formula	symmetry	case	method	longest Te bond length in the first coordination shell [angstrom]	strain perpendicular to the (100) plane [%]
Sn₂BiSb₃Te₈	#8	-1.5% biaxial strain in the (100) plane	rev-vdW-DF2	3.240	1.720